Simulation summary

V-Pt-Ni compound V₅Pt₄Ni [P4/mmm] by PET-OMat-S (machine-learned potential) -> elastic constant C44 143.8 GPa, Poisson's ratio (Hill average) 0.273, longitudinal speed of sound in a polycrystal 5.420 km/s, transverse speed of sound in a polycrystal 3.027 km/s, elastic Debye temperature 417.7 K
lanthanum iron gallium germanide (La₃FeGa₃Ge₂) [P-62m] by PET-OMat-S (machine-learned potential) -> elastic constant C44 63.26 GPa, Poisson's ratio (Hill average) 0.254, longitudinal speed of sound in a polycrystal 4.090 km/s, transverse speed of sound in a polycrystal 2.348 km/s, elastic Debye temperature 276.4 K
Bi₃Se₃O [P6₃/m] by PBEsol -> elastic constant C44 0.99 GPa, Poisson's ratio (Hill average) 0.400
hafnium tantalum silicide (HfTa₂Si₂) [P4/mbm] by PET-MAD-S 1.6 (machine-learned potential) -> elastic constant C44 108.8 GPa, Poisson's ratio (Hill average) 0.220, longitudinal speed of sound in a polycrystal 5.096 km/s, transverse speed of sound in a polycrystal 3.055 km/s, elastic Debye temperature 397.4 K
LaYSeS [R3m] by PET-OMat-S (machine-learned potential) -> elastic constant C44 62.01 GPa, Poisson's ratio (Hill average) 0.310, longitudinal speed of sound in a polycrystal 4.583 km/s, transverse speed of sound in a polycrystal 2.404 km/s, elastic Debye temperature 275.1 K
ZnIn2Se4 [P-42m] by PET-OMat-S (machine-learned potential) -> elastic constant C44 26.20 GPa, Poisson's ratio (Hill average) 0.273, longitudinal speed of sound in a polycrystal 3.379 km/s, transverse speed of sound in a polycrystal 1.888 km/s, elastic Debye temperature 205.2 K
GaSn2Sb [I-42d] by MACE-MPA-0 (machine-learned potential) -> elastic constant C44 14.88 GPa, Poisson's ratio (Hill average) 0.379, Vickers hardness (empirical estimate) 1.721 GPa, longitudinal speed of sound in a polycrystal 3.272 km/s, transverse speed of sound in a polycrystal 1.447 km/s, elastic Debye temperature 152.0 K
manganese cobalt silicide (Mn₃Co₃Si₂) [R3m] by PBEsol -> elastic constant C44 99.32 GPa, Poisson's ratio (Hill average) 0.295, longitudinal speed of sound in a polycrystal 7.143 km/s, transverse speed of sound in a polycrystal 3.854 km/s, elastic Debye temperature 580.9 K
Ca-Mg compound Ca₃Mg₄ [I4/mmm] by MEAM (force field) (remark: doubtful: it relaxed to a cell whose proportions differ from the given one's by over 8%) -> elastic constant C44 19.71 GPa, Poisson's ratio (Hill average) 0.277
Cd₂Hg₂SSe₃ [P3m1] by Stillinger-Weber (force field) -> elastic constant C44 23.58 GPa, Poisson's ratio (Hill average) 0.297, longitudinal speed of sound in a polycrystal 3.640 km/s, transverse speed of sound in a polycrystal 1.954 km/s, elastic Debye temperature 216.3 K
Ti₄AuC₂As [P-6m2] by PET-OMat-S (machine-learned potential) -> elastic constant C44 72.46 GPa, Poisson's ratio (Hill average) 0.309, longitudinal speed of sound in a polycrystal 5.810 km/s, transverse speed of sound in a polycrystal 3.056 km/s, elastic Debye temperature 425.4 K
Y2Pt2Bi [P4/mbm] by PET-OMAD-S (machine-learned potential) -> elastic constant C44 44.82 GPa, Poisson's ratio (Hill average) 0.331, longitudinal speed of sound in a polycrystal 3.616 km/s, transverse speed of sound in a polycrystal 1.816 km/s, elastic Debye temperature 216.3 K